First-principles data

A Zn atom (bonded to 4 O; 2.84 Å from the defect) at an O vacancy (charge +2; the missing O was bonded to 1 Ga and 3 Zn; nearest metals Zn at 2.0 Å, Zn at 2.5 Å, Zn at 2.8 Å, Zn at 2.8 Å and Ga at 3.0 Å) in amorphous indium gallium zinc oxide with an atomic ratio of In:Ga:Zn = 1:3:6 was studied in LAK on r2SCAN geometries (remark: such values missed their lab check; a learned potential made the glass; includes a lasting rearrangement of the glass), where its quadrupole coupling C_Q of ⁶⁷Zn equals -13.4 MHz.